- Li4CdN2 [R-3m]: DFT (PBEsol) (remark: without LO-TO splitting) maximum zone-center phonon frequency (no LO-TO splitting) 628 1/cm
- B₂PAs [I-42d, tetragonal]: PET-OMAD-S (machine-learned potential) (remark: without LO-TO splitting) maximum zone-center phonon frequency (no LO-TO splitting) 775 1/cm
- CoAl₂ [Fm-3m, cubic]: SevenNet-l3i5 (machine-learned potential) (remark: without LO-TO splitting) maximum zone-center phonon frequency (no LO-TO splitting) 277 1/cm
- MoVRuC [P-3m1, trigonal]: DFT (PBEsol) (remark: without LO-TO splitting) maximum zone-center phonon frequency (no LO-TO splitting) 684 1/cm
- EuNiZnAl₂ [I4mm, tetragonal]: hybrid DFT (HSE06) (remark: without LO-TO splitting) maximum zone-center phonon frequency (no LO-TO splitting) 295 1/cm
- TaMo₈ [I4/mmm, tetragonal], at 4.5 GPa: MACE-MPA-0 (machine-learned potential) (remark: without LO-TO splitting) maximum zone-center phonon frequency (no LO-TO splitting) 268 1/cm
- Hg₂AgInSe₄ [I-42m, tetragonal]: PET-OMAD-S (machine-learned potential) (remark: without LO-TO splitting) maximum zone-center phonon frequency (no LO-TO splitting) 198 1/cm
- MgYSn₂ [P4/mmm, tetragonal]: HSEsol (remark: without LO-TO splitting) maximum zone-center phonon frequency (no LO-TO splitting) 216 1/cm
- Ta₈NiSi₃ [P422, tetragonal]: hybrid DFT (HSE06) (remark: without LO-TO splitting) maximum zone-center phonon frequency (no LO-TO splitting) 450 1/cm
- MgY₂GeO₆ [R-3, rhombohedral]: PET-OMat-S (machine-learned potential) (remark: without LO-TO splitting) maximum zone-center phonon frequency (no LO-TO splitting) 678 1/cm
- Mg₂CdZnO₄ [Cm, monoclinic]: MACE-MPA-0+D3(BJ) (machine-learned potential) (remark: without LO-TO splitting) maximum zone-center phonon frequency (no LO-TO splitting) 546 1/cm
- calcium zinc oxysulfide (CaZnOS) [P6₃mc, hexagonal]: DFT (PBEsol) (remark: without LO-TO splitting) maximum zone-center phonon frequency (no LO-TO splitting) 605 1/cm
- Y₄RuNi₃ [P4/mmm, tetragonal]: DFT (PBEsol) (remark: without LO-TO splitting) maximum zone-center phonon frequency (no LO-TO splitting) 212 1/cm
- NiSnF₆ [R-3, rhombohedral], -3% uniaxial strain along [0001], other dimensions held: MACE-MPA-0 (machine-learned potential) (remark: without LO-TO splitting) maximum zone-center phonon frequency (no LO-TO splitting) 602 1/cm
- CrB-type YSi [Cmcm], +3% biaxial strain in the (100) plane: vdW-DF3-opt2 (remark: without LO-TO splitting) maximum zone-center phonon frequency (no LO-TO splitting) 297 1/cm
- NbInSn [Cmcm, orthorhombic], on the lattice of ZrInSn: DFT (PBEsol) (remark: without LO-TO splitting) maximum zone-center phonon frequency (no LO-TO splitting) 181 1/cm
- MgHf3N4 [Pm-3m]: MACE-MPA-0 (machine-learned potential) (remark: without LO-TO splitting) maximum zone-center phonon frequency (no LO-TO splitting) 456 1/cm
- Co₂HfSi₂ [I4/mmm, tetragonal], +3.6% shear strain between [100] and [001]: hybrid DFT (HSE06) (remark: without LO-TO splitting) maximum zone-center phonon frequency (no LO-TO splitting) 534 1/cm
- Ag₃Al₅ [Cmm2, orthorhombic]: PET-MAD-S 1.6 (machine-learned potential) (remark: without LO-TO splitting) maximum zone-center phonon frequency (no LO-TO splitting) 305 1/cm
- MgZn4SeTe4 [Imm2], -1.2% uniaxial strain along [001]: DFT (r2SCAN) (remark: without LO-TO splitting) maximum zone-center phonon frequency (no LO-TO splitting) 304 1/cm
- rutile tin(IV) oxide, -0.75% biaxial strain in the (100) plane: DFT (r2SCAN) (remark: without LO-TO splitting) maximum zone-center phonon frequency (no LO-TO splitting) 769 1/cm; vs measured: unstrained SnO2 (rutile, P42/mnm): highest zone-centre phonon 782 cm⁻¹ (single crystal, B2g, Raman active)
- Ta₃Tl [P4/mmm, tetragonal], at 1.5 GPa: PET-OMat-S (machine-learned potential) (remark: without LO-TO splitting) maximum zone-center phonon frequency (no LO-TO splitting) 182 1/cm
- InGaSe₂ [P3m1, trigonal]: HSE06+D3 (remark: without LO-TO splitting) maximum zone-center phonon frequency (no LO-TO splitting) 272 1/cm
- MoV₂C₂ [R-3m, rhombohedral]: hybrid DFT (HSE06) (remark: without LO-TO splitting) maximum zone-center phonon frequency (no LO-TO splitting) 688 1/cm